Calculated properties

Formula & Theory & Remark & Workfunction of the detached gate metal [eV] \\
\hline
largely disordered HfLa on amorphous ZrO2, interfacial oxygen 4.5 nm⁻² & DFT-r2SCAN & a learned potential made the glass & 2.953 \\